[r2SCAN meta-GGA] Ca2MgSe3 in Cc, no. 9: mass per unit volume = 2.954 g/cm^3, average nearest-neighbor distance = 2.667 Å, lattice parameter a = 7.736 Å, cell length b = 13.61 Å, c-axis lattice parameter = 7.660 Å, β (conventional cell) = 107.9 °